orthorhombic PdYbGe₂ (No. 71); r²SCAN; ytterbium 5d density of states at the Fermi energy per eV per ytterbium atom 0.32; ytterbium 4f density of states at the Fermi energy per eV per ytterbium atom 1.24; palladium 4d density of states at the Fermi energy per eV per palladium atom 0.17; germanium 4s density of states at the Fermi energy per eV per germanium atom 0.029; germanium 4p density of states at the Fermi energy per eV per germanium atom 0.27